Computed values

1. atomic Cu adsorbed on Cu(111): optB88-vdW//rev-vdW-DF2 (remark: the same calculation in rev-vdW-DF2 missed its lab check) E$_{form}$ relative to bulk Cu 0.76 eV
2. AlH$_{2}$I surface species on a RuAl(100) slab with aluminum termination: r2SCAN+rVV10//rev-vdW-DF2 (remark: the same calculation in rev-vdW-DF2 missed its lab check on binding energies) ΔG$_{ads}$ (harmonic approximation, 200 °C, 10 Pa) -1.47 eV, ΔG$_{ads}$ (harmonic approximation, 300 °C, 10 Pa) -1.19 eV, ΔG$_{ads}$ (harmonic approximation, 400 °C, 10 Pa) -0.92 eV